DFT results

We ran LDA on a neutral calcium antisite on the barium site (CaBa) in ordered Ba0.5Ca0.5N2 in C2, No. 5 (supercell size: 24 atoms) and found that its near-Fermi-level density of states (DOS, window half-width ≈ 0.4 eV) is 0.476 states/eV per atom.
We ran PBEsol on neutral hydrogen at an interstitial site (H_i) in FeMgO5P in P1, No. 1 (32-atom supercell, referenced to the pure elements) (remark: doubtful: it relaxed to a cell whose proportions differ from the given one's by over 8%) and found that its E_f is -0.49 eV.
We ran r2SCAN on the (110) surface of Sc4ZrAg5 in P4/mmm (4.7 Å film) and found that its mean nearest-neighbour distance is 2.792 Å, its distance between the top and bottom atomic planes of the slab is 2.485 Å and its separation of the closest pair of atoms is 2.782 Å.
When a cadmium-on-lithium substitution (CdLi) in Cl4FeLi in I-4, No. 82 (1/5 substitution) is calculated with r2SCAN, the M_tot per cell is 24 Bohr magnetons and the maximum spin magnetic moment on a single atom is 3.905 Bohr magnetons.
We ran PBEsol+D3(BJ) on an arsenic-on-sulfur substitution (AsS) (next to 1 Ga and 2 In) in GaInS2Se in Cm, No. 8 (1/12 substitution) (remark: doubtful: it includes the strain energy of another functional's geometry) and found that its substitutional energy is 1.64 eV.
When GaNi4V in P-1, No. 2 is calculated with HSE06, the average volume per atom is 11.2 A^3/atom.
We ran HSE06 on the INaNiO6(11-20) surface in P312, No. 149 (thickness t = 7.4 Å) and found that its IP is 8.61 eV.
We ran LDA (VWN) on VGe2 in P6222 and found that its near-Fermi-level density of states (DOS, window half-width ≈ 0.4 eV) is 0.533 states/eV per atom.
When Ba3Cu2Pd2 in C2/m, No. 12 is calculated with PBEsol (remark: without LO-TO splitting), the highest-frequency Γ mode without LO–TO splitting is 171 1/cm.
We ran PBEsol on AuIn3 in Fm-3m, No. 225 and found that its average volume per atom is 22.9 A^3/atom.
We ran r2SCAN on the Ca2SrZn3(110) surface in P4/mmm, No. 123 (thickness t = 7.8 Å) and found that its γ_surf is 0.70 J/m².
We ran PBEsol on Co2SiGe3 in Pn-3m and found that its bulk modulus K is 151 GPa.